Q: What does r2SCAN give for a random alloy of Mo0.75Cr0.25P4 (space group C2/c)?
A: The mixing energy is 11.6 meV/atom, the interaction parameter is 0.310 eV per shared site, the net spin moment is 0.00 μB/atom, the density is 4.33 g/cm³ and the volume above Vegard's law is -0.4 %.

Q: What does HSE06 give for a Sn–W defect pair (SnIn–WIn) in bixbyite In₂O₃ (space group Ia3̄)?
A: The net spin moment (charge +4) is 0 μB and the net spin moment (charge +3) is 1 μB.

Q: What does HSE06 give for the monoclinic GdY₁₅O₂₄(001) surface (space group C2) (top layer YO₃, then 2 Y, from the bulk band edges)?
A: The electron affinity is 0.2 eV.

Task: estimate the DD-RSH-CAM result for the F vacancy (VF) in orthorhombic Sr₂BN₂F (space group Pnma).
Answer: transition level above valence band (+1/0) 3.18 eV, transition level below conduction band (+1/0) 1.83 eV, transition level above valence band (0/-1) 4.34 eV and transition level below conduction band (0/-1) 0.67 eV

Q: What does r2SCAN give for a small electron polaron in monoclinic Sc₂(SeO₃)₂(SeO₄) (space group P2₁/c)?
A: The trapping energy is 1.77 eV, the level below conduction band is 3.82 eV, the distortion energy is 2.05 eV and the hopping barrier is 1.03 eV.

Q: What does HSE06 give for a Sn dopant on a Bi site (SnBi) in orthorhombic CaBi₂Ta₂O₉?
A: The transition level above valence band (+1/-1) is 2.47 eV and the transition level below conduction band (+1/-1) is 1.78 eV.

Task: estimate the r2SCAN result for the rhombohedral Cu₂NiMn₃O₈(011̄2) surface (space group R3̄m) (top layer a half-occupied layer of Cu, then 2 O, from the bulk band edges).
Answer: electron affinity 4.6 eV

Task: estimate the r2SCAN result for Ge on C's site next to interstitial C in C (space group Fd-3m) (remark: Ge_C–C_i(-2) may not be converged).
Answer: binding energy (positive if they attract) (Ge_C(0) + C_i(-2) → Ge_C–C_i(-2)) 2.56 eV

Task: estimate the r2SCAN result for the triclinic K₂S₂O₈(001) surface (space group P1̄) (top layer O, then O and K).
Answer: outer atoms move out from slab middle (O) -0.03 Å

Task: estimate the r2SCAN+rVV10 result for monoclinic LaYNBr₃ (space group C2/m).
Answer: calculated layer band gap 2.31 eV and calculated layer least direct gap 2.85 eV

Q: What does r2SCAN with HSE06 band edges give for a Ga antisite on the N site (GaN) in zinc-blende GaN (remark: further charges may be stable)?
A: The zero phonon line (electron capture at charge +2) is 1.68 eV, the relaxation energy (electron capture at charge +2) is 0.43 eV, the mean phonon energy (electron capture at charge +2) is 53 meV, the lower bound on the Huang Rhys factor (electron capture at charge +2) is 8.1, the classical barrier to nonradiative capture (electron capture at charge +2) is 0.92 eV and the emission peak if radiative (electron capture at charge +2) is 1.25 eV.

Q: What does r2SCAN give for an isolated Ta impurity in base-centered orthorhombic (BCO) TiNi (remark: it replaces Ti)?
A: The heat of solution at saturation is 0.28 eV and the change of volume is 2.0 Å³ per solute atom.

Q: What does r2SCAN give for a Be–vacancy defect pair (BeB–VB) in cubic BAs (space group F4̄3m)?
A: The transition level above valence band (0/-1) is 0.26 eV, the transition level above valence band (-1/-2) is 0.84 eV and the transition level above valence band (-2/-3) is 1.24 eV.

Q: What does r2SCAN+U give for a random solid solution of Y₀.₅Gd₀.₅TiO₃ (space group Pnma)?
A: The volume is 12 Å³ per atom.

Task: estimate the r2SCAN with HSE06 band edges result for an Al dopant on a Ge site (AlGe) in trigonal Ge₃SiO₈ (space group P3₂21) (Wyckoff position 3a (0.27, 0, 2/3)) (remark: further charges may be stable).
Answer: unpaired electrons (charge 0) 1 and unpaired electrons (charge -1) 0.00

Task: estimate the r2SCAN with HSE06 band edges result for a Mg dopant on a La site (MgLa) in tetragonal BaLa₂ZnS₅ (space group I4/mcm).
Answer: transition level above valence band (+1/-1) 0.60 eV and transition level below conduction band (+1/-1) 1.74 eV